First-principles data

Fe4Co2SiGe in Pmn21, 2 + 2 superlattice by r2SCAN => reflectance at 589 nm 60.94 %, refractive index at 589 nm 3.231, extinction coefficient at 589 nm 3.897, refractive index at 193 nm 2.161, extinction coefficient at 193 nm 1.855
BaSrZn2Si2 in P4mm by PBEsol => reflectance at 589 nm 56.52 %, refractive index at 589 nm 4.434, extinction coefficient at 589 nm 3.357, refractive index at 193 nm 0.751, extinction coefficient at 193 nm 1.874
MgCdTe2 in Pmmn, 4 + 4 superlattice by PBEsol => reflectance at 589 nm 38.21 %, refractive index at 589 nm 4.108, extinction coefficient at 589 nm 0.708, refractive index at 193 nm 1.224, extinction coefficient at 193 nm 2.327
Mo4Rh2CoNi in P21/m, superlattice, 2/2 stacking by PBEsol => reflectance at 589 nm 64.03 %, refractive index at 589 nm 4.625, extinction coefficient at 589 nm 4.449, refractive index at 193 nm 0.998, extinction coefficient at 193 nm 2.781
c-titanium(IV) sulfide by HLE17 => reflectance at 589 nm 29.52 %, refractive index at 589 nm 2.413, extinction coefficient at 589 nm 1.430, refractive index at 193 nm 0.635, extinction coefficient at 193 nm 1.374 [experiment: TiS2 (P-3m1): refractive index = 3.7]
TaNb2WGa2 in P4mm, superlattice, 2/2 stacking by PBEsol => reflectance at 589 nm 50.86 %, refractive index at 589 nm 3.762, extinction coefficient at 589 nm 2.818, refractive index at 193 nm 1.697, extinction coefficient at 193 nm 2.810
Ni2PdPtSi2 in P21/m, superlattice, 2/2 stacking by r2SCAN => reflectance at 589 nm 53.68 %, refractive index at 589 nm 3.098, extinction coefficient at 589 nm 3.155, refractive index at 193 nm 1.787, extinction coefficient at 193 nm 1.936
Mg2TiVIr2Zn2 in Pmn21, superlattice, 2/2 stacking by PBEsol => reflectance at 589 nm 59.33 %, refractive index at 589 nm 2.807, extinction coefficient at 589 nm 3.621, refractive index at 193 nm 1.315, extinction coefficient at 193 nm 1.994
Cu4Ge2TeSSe4 in Cm, superlattice, 2/2 stacking by HSE06 => reflectance at 589 nm 36.20 %, refractive index at 589 nm 3.553, extinction coefficient at 589 nm 1.243, refractive index at 193 nm 2.265, extinction coefficient at 193 nm 1.482
perovskite KTO by HSE06 => reflectance at 589 nm 12.96 %, refractive index at 589 nm 2.125, extinction coefficient at 589 nm 0.000 [experiment: refractive index = 2.24 (cubic perovskite, single crystal, paraelectric phase)]
cubic STO by HSE06+BSE => reflectance at 589 nm 18.96 %, refractive index at 589 nm 2.542 [experiment: refractive index = 2.4082 (cubic, at 589 nm)]
Al2SnBi2 in I4/mmm by r2SCAN (remark: doubtful: it relaxed to a cell whose proportions differ from the given one's by over 8%) => reflectance at 589 nm 68.39 %, refractive index at 589 nm 2.635, extinction coefficient at 589 nm 4.487, refractive index at 193 nm 0.431, extinction coefficient at 193 nm 2.111